Relaxed structures from a DFT study of the aqueous equilibrium [Pb(C2HO4)(H2O)2]⁺ + H2O ⇌ [Pb(C2O4)(H2O)3] + H⁺; ligand, in any protonation state: oxalate

They can include metastable forms and fragments. Learned potentials proposed many of the starting structures.

A dissolved species (2 C, 7 H, 7 O and 1 Pb atoms, charge +1, singlet), relaxed in B3LYP-D4 in a continuum of water:
17
pbc="F F F"
Pb 0.127 -0.733 -1.769
O 0.011 0.426 0.37
C 0.509 1.572 0.139
O 0.936 1.977 -0.949
C 0.567 2.517 1.374
O 1 3.646 1.323
O 0.104 1.98 2.493
O -0.979 -2.434 -0.302
O -2.239 0.304 -1.675
O 2.301 -1.368 -0.498
H -0.193 1.065 2.302
H -0.937 -2.164 0.631
H -0.54 -3.301 -0.335
H -2.911 -0.263 -2.088
H -2.537 0.418 -0.757
H 2.634 -2.252 -0.723
H 2.147 -1.392 0.461

A dissolved species (2 C, 9 H, 8 O and 1 Pb atoms, charge +1, singlet), relaxed in B3LYP-D4 in a continuum of water:
20
pbc="F F F"
Pb 1.111 1.251 -0.731
O -0.963 1.299 0.758
C -1.348 0.349 1.475
O -0.927 -0.835 1.487
C -2.492 0.655 2.491
O -2.855 -0.396 3.21
O -3.005 1.744 2.619
O -0.609 1.537 -2.663
O 0.055 -0.995 -1.076
O 2.839 -0.128 -2.16
O 1.906 -0.161 1.331
H 2.401 -0.64 -2.86
H 2.526 -0.856 1.059
H -0.224 1.949 -3.453
H 0.746 -1.66 -1.229
H 3.281 -0.795 -1.608
H -0.912 0.662 -2.958
H 1.08 -0.632 1.56
H -0.31 -1.189 -0.179
H -2.3 -1.157 2.928

A dissolved species (2 C, 11 H, 9 O and 1 Pb atoms, charge +1, singlet), relaxed in B3LYP-D4 in a continuum of water:
23
pbc="F F F"
Pb -1.38 -0.687 0.373
O 1.008 -0.38 0.243
C 1.568 0.497 -0.468
O 1.768 0.477 -1.695
C 2.042 1.777 0.282
O 2.773 2.6 -0.445
O 1.747 2.019 1.436
O -0.539 -2.15 2.356
O -1.151 1.769 -0.691
O -0.581 -0.944 -2.37
O -0.598 -3.087 -0.619
O -0.736 0.924 2.338
H 2.85 2.228 -1.351
H -0.943 -3.033 2.367
H -0.764 -1.758 3.215
H -1.428 1.776 -1.622
H -1.742 2.4 -0.251
H -1.11 -0.506 -3.053
H 0.276 -0.464 -2.344
H -1.325 -3.729 -0.646
H -0.559 -2.704 -1.518
H -1.322 1.696 2.369
H 0.145 1.282 2.093

A dissolved species (2 C, 5 H, 6 O and 1 Pb atoms, charge +1, singlet), relaxed in B3LYP-D4 in a continuum of water:
14
pbc="F F F"
Pb -0.392 -1.849 0.195
O -1.607 0.24 1.223
C -0.841 1.166 1.44
O -1.248 2.311 1.93
C 0.689 1.072 1.156
O 1.356 2.076 1.427
O 1.091 -0.029 0.677
O -1.03 -0.418 -1.729
O 1.459 -2.219 -1.514
H -1.306 -0.924 -2.512
H 1.991 -3.005 -1.305
H 2.089 -1.478 -1.5
H -1.783 0.157 -1.512
H -0.468 2.902 2.024

A dissolved species with 12 outer waters (2 C, 29 H, 18 O and 1 Pb atoms, charge +1, singlet), relaxed in B3LYP-D4 in a continuum of water:
50
pbc="F F F"
Pb -1.028 -0.775 1.815
O -1.478 1.774 2.416
C -0.492 2.511 2.403
O -0.615 3.793 2.534
C 0.923 1.86 2.246
O 1.937 2.578 2.218
O 0.911 0.603 2.161
O -1.818 0.28 -0.238
O 0.745 -1.558 0.298
H -1.733 -0.32 -1.031
H 0.438 -2.281 -0.314
H 1.08 -0.81 -0.273
H -2.785 0.527 -0.166
H 0.244 4.358 2.492
O 1.04 -0.678 -3.474
H 0.105 -0.831 -3.216
H 1.424 -0.228 -2.688
O -4.375 1.013 -0.022
H -4.963 0.273 0.194
H -4.375 1.591 0.784
O 1.916 -3.261 -3.227
H 1.822 -3.711 -4.08
H 1.658 -2.318 -3.399
O 1.785 0.508 -1.093
H 2.572 0.698 -0.527
H 1.162 1.262 -0.947
O -0.94 -5.903 -0.516
H -0.774 -6.037 0.431
H -1.894 -6.051 -0.618
O 3.807 0.911 0.764
H 3.674 0.008 1.133
H 3.281 1.497 1.348
O -0.125 -3.434 -1.417
H -0.411 -4.325 -1.104
H 0.6 -3.56 -2.077
O -0.125 2.402 -0.609
H -0.825 1.714 -0.505
H -0.397 2.934 -1.371
O -1.486 -1.319 -2.372
H -2.272 -1.524 -2.901
H -1.134 -2.188 -2.048
O -4.128 2.564 2.207
H -4.203 3.514 2.032
H -3.167 2.404 2.346
O 1.51 5.227 2.46
H 2.031 4.411 2.293
H 1.57 5.749 1.643
O 3.206 -1.698 1.627
H 2.336 -1.779 1.173
H 3.768 -2.373 1.216

A dissolved species with 12 outer waters (2 C, 33 H, 20 O and 1 Pb atoms, charge +1, singlet), relaxed in B3LYP-D4 in a continuum of water:
56
pbc="F F F"
Pb 0.284 0.748 -0.309
O -1.782 0.851 1.181
C -2.39 -0.024 1.828
O -2.29 -1.272 1.702
C -3.366 0.537 2.92
O -4.173 -0.29 3.536
O -3.365 1.727 3.188
O -1.465 1.326 -2.193
O -0.781 -1.598 -0.536
O 2.183 -0.233 -2.044
O 1.629 -0.554 1.57
H 1.75 -0.881 -2.648
H 2.295 -1.072 1.058
H -0.969 1.87 -2.856
H -0.129 -2.337 -0.549
H 2.726 -0.777 -1.432
H -1.64 0.465 -2.633
H 1.073 -1.223 2.046
H -1.321 -1.66 0.289
H -4.12 -1.268 3.274
O -1.687 -1.317 -3.051
H -2.497 -1.782 -3.31
H -1.533 -1.533 -2.096
O 2.461 2.421 -2.823
H 2.424 2.959 -1.997
H 2.445 1.482 -2.534
O 2.157 1.588 3.161
H 3.101 1.809 3.176
H 2.09 0.756 2.629
O 0.87 -2.168 -3.517
H -0.084 -1.912 -3.542
H 1.108 -2.44 -4.416
O 1.175 -3.442 -1.109
H 1.04 -4.401 -1.097
H 1.11 -3.164 -2.054
O 0.688 2.934 1.285
H -0.154 3.271 1.68
H 1.217 2.551 2.027
O -4.14 -2.837 2.919
H -3.811 -3.379 3.653
H -3.355 -2.649 2.361
O 0.009 2.881 -3.88
H 0.015 2.596 -4.806
H 0.933 2.713 -3.548
O -1.651 3.824 2.404
H -2.231 3.051 2.584
H -2.159 4.38 1.794
O 3.229 -1.96 -0.136
H 4.09 -2.384 0
H 2.607 -2.666 -0.44
O 2.253 4.079 -0.631
H 3.098 4.291 -0.207
H 1.685 3.717 0.095
O 0.028 -2.317 2.901
H 0.161 -3.232 2.608
H -0.838 -2.055 2.525

A dissolved species with 12 outer waters (2 C, 37 H, 22 O and 1 Pb atoms, charge +1, singlet), relaxed in B3LYP-D4 in a continuum of water:
62
pbc="F F F"
Pb 0.523 -0.051 0.566
O -1.429 0.025 2.279
C -1.725 -0.73 3.224
O -1.488 -1.958 3.359
C -2.505 -0.08 4.408
O -2.815 -0.925 5.375
O -2.804 1.096 4.451
O -1.56 0.657 -1.028
O -0.672 -2.492 0.77
O 1.596 -1.708 -1.546
O 2.038 -0.736 2.536
H 0.933 -2.331 -1.933
H 2.934 -0.774 2.124
H -1.115 0.951 -1.863
H -0.199 -3.334 0.57
H 2.309 -2.266 -1.201
H -1.961 -0.225 -1.204
H 1.829 -1.628 2.902
H -0.951 -2.503 1.712
H -2.467 -1.808 5.119
O 0.718 2.156 1.94
H -0.153 2.516 2.242
H 1.101 2.843 1.348
O 2.777 1.271 -0.42
H 2.715 1.094 -1.386
H 2.554 2.223 -0.301
O -0.34 -3.388 -2.503
H -1.173 -2.93 -2.236
H -0.422 -3.59 -3.447
O -0.186 1.681 -3.126
H -0.567 1.684 -4.035
H 0.702 1.256 -3.189
O 2.26 0.444 -2.996
H 2.888 0.297 -3.719
H 2.072 -0.444 -2.595
O 1.796 3.797 0.013
H 2.235 4.655 0.107
H 1.015 3.935 -0.593
O 0.582 -4.711 -0.243
H 0.155 -5.561 -0.058
H 0.256 -4.444 -1.131
O -2.473 2.958 0.043
H -2.283 2.054 -0.317
H -3.377 3.169 -0.238
O -1.744 3.139 2.699
H -2.133 2.402 3.21
H -2.119 3.06 1.792
O -1.356 1.744 -5.628
H -1.352 0.891 -6.091
H -0.911 2.353 -6.24
O 4.361 -0.355 1.12
H 4.676 -1.078 0.556
H 3.878 0.255 0.512
O -0.367 3.955 -1.566
H -1.131 3.722 -0.995
H -0.278 3.183 -2.175
O -2.335 -1.972 -1.264
H -1.856 -2.205 -0.424
H -3.244 -2.289 -1.155
O 1.085 -3.065 3.64
H 0.167 -2.723 3.657
H 1.334 -3.166 4.571
